Within rVV10, Ta2W3S8Se2 in Cm is found to have an average DOS within approximately ±0.4 eV of the Fermi level of 0.277 states/eV per atom.
A neutral carbon interstitial (C_i) in hexagonal Sc8Te in P-62m, hexagonal (27-atom host supercell) was studied in MS-B86bl, where its average DOS within approximately ±0.4 eV of the Fermi level equals 0.975 states/eV per atom.